Computed values

crystal, symmetry, case, method, remark, result, observed
LiLa₂FeO₆, "R3̄, rhombohedral", -, RS-DDH, not the ground state, calculated widest gap near the Fermi level 2.141 eV; calculated gap between filled and empty levels 2.141 eV; largest spin moment on one atom 2.671 μB, -
BeAg₂SiS₄, "I4̄, tetragonal", -, rev-vdW-DF2, -, calculated widest gap near the Fermi level 2.122 eV; calculated gap between filled and empty levels 2.122 eV, -
Sr₃Ti₂SnO₉, "P3̄m1, trigonal", "substitutional Zr impurity at the Ti site, substituted fraction x = 1/4", DD-r2SCANH, -, calculated widest gap near the Fermi level 4.816 eV; calculated gap between filled and empty levels 4.816 eV, -
Sb₂Se₂Te, "R3m, rhombohedral", -, HSE06+D3(BJ), -, calculated widest gap near the Fermi level 0.443 eV; calculated gap between filled and empty levels 0.443 eV, -
MgZnO₂, "Pmc2₁, orthorhombic", "neutral Mg vacancy (site 1 of 2), supercell of 32 atoms", HSE06, -, calculated widest gap near the Fermi level 1.877 eV; calculated gap between filled and empty levels 0.306 eV; net spin moment of the cell 2 μB; largest spin moment on one atom 0.512 μB, Mg0.5Zn0.5O (alloy): band gap 4.5 eV (film)
CdHg3Te4, P-4m2, "neutral Te vacancy (next to 2 Cd and 2 Hg), 32-atom cell", GW (G0W0@r2SCAN), -, calculated widest gap near the Fermi level 0.734 eV; calculated gap between filled and empty levels 0.734 eV, -
LaHCl2, P63/mmc, "neutral La vacancy, 32-atom cell", MVS, -, calculated widest gap near the Fermi level 2.039 eV; calculated gap between filled and empty levels 2.039 eV, -
cesium metazirconate (Cs₂ZrO₃), "Cmcm, orthorhombic", "neutral Zr vacancy, supercell of 36 atoms", DD-RSH-CAM, doubtful, calculated widest gap near the Fermi level 1.929 eV; calculated gap between filled and empty levels 1.929 eV, -
alpha-nickel(II) molybdate, "C2/m, monoclinic", "substitutional Pd impurity at the Ni site (site 2 of 2), substituted fraction x = 1/4", HISS, -, calculated widest gap near the Fermi level 3.394 eV; calculated gap between filled and empty levels 3.394 eV; net spin moment of the cell 8 μB; largest spin moment on one atom 1.770 μB, undoped NiMoO4 (C2/m): band gap 2.2 eV
In₂PAs, "Cm, monoclinic", "substitutional Si impurity at the In site (site 1 of 8), substituted fraction x = 1/16", HSE06, -, calculated widest gap near the Fermi level 0.709 eV; calculated gap between filled and empty levels 0.000 eV, -
SnSi₄C, "P3m1, trigonal", -, r2SCANh, -, calculated widest gap near the Fermi level 0.538 eV; calculated gap between filled and empty levels 0.538 eV, -
Ba₃RhC₃N₃, "P6₃/m, hexagonal", "substitutional Al impurity at the C site, substituted fraction x = 1/12", HLE16, doubtful, calculated widest gap near the Fermi level 0.209 eV, -
2H-stannic sulfide, "P3̄m1, trigonal", "neutral S-on-Sn antisite, supercell of 27 atoms", HSE06@PBE, -, calculated widest gap near the Fermi level 2.086 eV; calculated gap between filled and empty levels 2.086 eV, SnS2 (P-3m1): band gap 2.1 eV (n-type)
Zn4P6N12O, I-43m, -, DD-r2SCANH, -, calculated widest gap near the Fermi level 5.530 eV; calculated gap between filled and empty levels 5.530 eV, -
NaZr2VF11, C2/m, "S substituting for F (site 4 of 5), 1 in 22", LC-ωPBE, doubtful, calculated widest gap near the Fermi level 4.690 eV, -
BaSn₂F₅I, "Pmma, orthorhombic", "neutral I vacancy, supercell of 36 atoms", HSE06, -, calculated widest gap near the Fermi level 2.881 eV; calculated gap between filled and empty levels 0.000 eV, -
Ga₇P₆As, "R3, rhombohedral", "substitutional Sb impurity at the P site (site 1 of 2), substituted fraction x = 1/12", r2SCAN+rVV10, -, calculated widest gap near the Fermi level 1.682 eV; calculated gap between filled and empty levels 1.682 eV, -
RbCrS₂O₈, "P3̄, trigonal", "substitutional Te impurity at the S site, substituted fraction x = 1/6", HSE06, -, calculated widest gap near the Fermi level 4.319 eV; calculated gap between filled and empty levels 4.319 eV; net spin moment of the cell 9 μB; largest spin moment on one atom 2.578 μB, -
YScN₂, "P2/m, monoclinic", "neutral N vacancy (site 2 of 4), supercell of 24 atoms", HSE06, -, calculated widest gap near the Fermi level 0.575 eV; calculated gap between filled and empty levels 0.000 eV, -
AlICl6, P21, "Te substituting for I, 1 in 6", HSE06+D3(BJ), -, calculated widest gap near the Fermi level 1.994 eV; calculated gap between filled and empty levels 1.994 eV; net spin moment of the cell 1 μB; largest spin moment on one atom 0.347 μB, -
Ba₄SbTe₂Cl, "I4/mmm, tetragonal", "substitutional S impurity at the Cl site, substituted fraction x = 1/5", PBEsol, -, calculated widest gap near the Fermi level 0.537 eV; calculated gap between filled and empty levels 0.000 eV, -
CaMnGe₂O₇, "C2, monoclinic", "substitutional Cl impurity at the O site (site 2 of 4), substituted fraction x = 1/21", r2SCAN+rVV10, -, calculated widest gap near the Fermi level 0.985 eV; calculated gap between filled and empty levels 0.985 eV, -
BeHg₃Te₄, "I4̄2m, tetragonal", "substitutional Cd impurity at the Hg site (site 2 of 2), substituted fraction x = 1/12", CAM-B3LYP, -, calculated widest gap near the Fermi level 3.143 eV; calculated gap between filled and empty levels 3.143 eV, -
BaCuN, "P1̄, triclinic", -, HSE06, -, calculated widest gap near the Fermi level 0.662 eV; calculated gap between filled and empty levels 0.662 eV, -